Computed values

Compound & Symmetry & Case & Theory & Remark & Result \\
\hline
FeZn$_6$ & Fm$\bar{3}$m, #225 & biaxially strained by +1% in the (111) plane & MACE-MPA-0 (machine-learned potential) & - & strain-induced change in total energy 1.647 meV atom⁻¹; avg. in-plane stress (+ = tension) 1.719 GPa \\
C3H5N9 & P-1 & +1.5% biaxial strain in the (001) plane & r²SCAN+D3(BJ) & - & strain-induced change in total energy 0.566 meV atom⁻¹; avg. in-plane stress (+ = tension) 0.518 GPa \\
wurtzite GaAs & P63mc & +1.5% biaxial strain in the (11-20) plane & PBEsol & - & strain-induced change in total energy 4.458 meV atom⁻¹; avg. in-plane stress (+ = tension) 2.199 GPa \\
Gd2S3-type yttrium(III) oxide & Pnma, #62 & biaxially strained by +1.6% in the (001) plane & r2SCAN & - & strain-induced change in total energy 5.815 meV atom⁻¹; avg. in-plane stress (+ = tension) 4.537 GPa \\
Pb$_5$HgS$_6$ & C2/m, #12 & biaxially strained by -0.8% in the (001) plane & r2SCAN & - & strain-induced change in total energy 0.817 meV atom⁻¹; avg. in-plane stress (+ = tension) -0.606 GPa \\
Mn$_2$FeCo & Amm2, #38 & biaxially strained by -0.5% in the (001) plane & PET-MAD-S 1.6 (machine-learned potential) & - & strain-induced change in total energy 0.726 meV atom⁻¹; avg. in-plane stress (+ = tension) -2.367 GPa \\
MgRuIn & Amm2 & -1.2% biaxial strain in the (001) plane & r2SCAN & - & strain-induced change in total energy 3.607 meV atom⁻¹; avg. in-plane stress (+ = tension) -2.912 GPa \\
TaN & P-62m & +2% uniaxial strain along [1-100] & r2SCAN & - & strain-induced change in total energy 6.195 meV atom⁻¹; stress along the uniaxial loading direction (positive for tension) 8.839 GPa \\
Ag$_2$InSeS$_2$ & Cc, #9 & biaxially strained by +3% in the (001) plane & PBEsol & - & strain-induced change in total energy 11.14 meV atom⁻¹; avg. in-plane stress (+ = tension) 2.572 GPa \\
Pb$_4$Bi$_4$Se$_5$Te$_5$ & Pm, #6 & biaxially strained by +1.6% in the (001) plane & rev-vdW-DF2 & - & strain-induced change in total energy 3.093 meV atom⁻¹; avg. in-plane stress (+ = tension) 1.003 GPa \\
ruthenium(VIII) oxide & C2/c, #15 & biaxially strained by -1% in the (100) plane & PET-OMAD-S+D3(BJ) (machine-learned potential) & - & strain-induced change in total energy 0.229 meV atom⁻¹; avg. in-plane stress (+ = tension) -0.253 GPa \\
InYAl$_2$N$_4$ & P3m1, #156 & biaxially strained by -3% in the (0001) plane & PBEsol & - & strain-induced change in total energy 20.08 meV atom⁻¹; avg. in-plane stress (+ = tension) -8.315 GPa \\
Hf$_2$SnSe$_6$ & C2/m, #12 & sheared by +1.8% between the [010] and [100] axes & r²SCAN+rVV10 & - & strain-induced change in total energy 0.579 meV atom⁻¹; stress in shear 0.394 GPa \\
ordered PbS$_{0.75}$Te$_{0.25}$ & C2/m, #12 & uniaxial strain ε = +0.75% along [100] & PBEsol & - & strain-induced change in total energy 0.226 meV atom⁻¹; stress along the uniaxial loading direction (positive for tension) 0.372 GPa \\
ZrSnS$_2$Se$_2$ & - & atomically thin sheet, in-plane strain: -1%, biaxial & SevenNet-0 (machine-learned potential) & - & strain-induced change in total energy 1.451 meV atom⁻¹; mean in-plane 2D stress (positive = tensile) -0.580 N/m \\
chalcopyrite copper indium telluride & - & uniaxial strain ε = -0.75% along [001] & r2SCAN & - & strain-induced change in total energy 0.209 meV atom⁻¹; stress along the uniaxial loading direction (positive for tension) -0.280 GPa \\
monoclinic barium bismuthate & C2/m, #12 & uniaxial strain ε = -3% along [001] & r2SCAN & - & strain-induced change in total energy 7.386 meV atom⁻¹; stress along the uniaxial loading direction (positive for tension) -4.666 GPa \\
NiAg$_2$CuO$_4$ & P2/m, #10 & biaxially strained by -1% in the (001) plane & CHGNet 0.3.0 (machine-learned potential) & - & strain-induced change in total energy 0.857 meV atom⁻¹; avg. in-plane stress (+ = tension) -1.116 GPa \\
AuZn$_5$ & P2$_1$/m, #11 & biaxially strained by -2.25% in the (010) plane & PET-OMat-S (machine-learned potential) & - & strain-induced change in total energy 4.016 meV atom⁻¹; avg. in-plane stress (+ = tension) -1.858 GPa \\
CrVZrN$_3$ & P3m1, #156 & (0001) plane strained biaxially by +1.5%, remaining dimensions unchanged & LDA & - & strain-induced change in total energy 8.948 meV atom⁻¹; avg. in-plane stress (+ = tension) 9.867 GPa \\
Ca$_5$Bi$_2$O$_2$ & P4/mmm, #123 & (001) plane strained biaxially by +3.6%, remaining dimensions unchanged & PET-MAD-S 1.6 (machine-learned potential) & - & strain-induced change in total energy 24.52 meV atom⁻¹; avg. in-plane stress (+ = tension) 4.157 GPa \\
V$_6$MoFe & P4/mmm, #123 & biaxially strained by +1.6% in the (001) plane & r2SCAN & doubtful & strain-induced change in total energy 7.597 meV atom⁻¹ \\
Ta$_6$W & C2/m, #12 & (010) plane strained biaxially by +4.5%, remaining dimensions unchanged & EAM (force field) & - & strain-induced change in total energy 93.52 meV atom⁻¹; avg. in-plane stress (+ = tension) 17.25 GPa \\
indium(III) antimonide & - & biaxially strained by -0.8% in the (110) plane & LDA & - & strain-induced change in total energy 1.191 meV atom⁻¹; avg. in-plane stress (+ = tension) -0.690 GPa \\